Simulation summary

Calculations on an In atom (bonded to 5 O at 2.03 to 2.21 Å) in amorphous InGaZnO4 with a low mass density of 4.75 g cm⁻³ (pristine, quenched model 8) with HSE06 on r2SCAN geometries (remark: such values missed their lab check, which had only other elements; a learned potential made the glass) yield a ¹¹⁵In quadrupolar coupling constant C_Q of -284 MHz.